Simulation summary

| Crystal | Case | Functional | Remark | Result |
|---|---|---|---|---|
| reaction Rh(hfac)(CO)2* + O* → Rh(hfac)(CO)* + CO2* on Rh(111) | hfac: hexafluoroacetylacetonate | harmonic transition-state theory on rev-vdW-DF2 | this method missed its lab check on barriers; the saddle is only one stage's, and another may be higher; DFT didn't follow the whole path | log10 of the forward reaction rate per site in s⁻¹ at unit coverages and 200 °C -1.6; log10 of the forward reaction rate per site in s⁻¹ at unit coverages and 300 °C 0.9; log10 of the forward reaction rate per site in s⁻¹ at unit coverages and 400 °C 2.7; log10 of the reverse rate coefficient in s⁻¹ per surface site at 300 °C, for unit coverages of the reacting species 7.7 |
| surface dissociation step Al(CH3)Cl2* + * → Al(CH3)Cl* + Cl* on Al/Ni-terminated NiAl(110) | - | harmonic transition-state theory on RPBE//rev-vdW-DF2 | - | log10(k1/s⁻¹), forward step, T = 200 °C 7.4; log10(k1/s⁻¹), forward step, T = 300 °C 8.4; log10(k1/s⁻¹), forward step, T = 400 °C 9.1; log10 of the reverse rate coefficient in s⁻¹ per surface site at 300 °C, for unit coverages of the reacting species 11.0; log10 of the reaction probability per incident gas molecule at 300 °C -3.7 |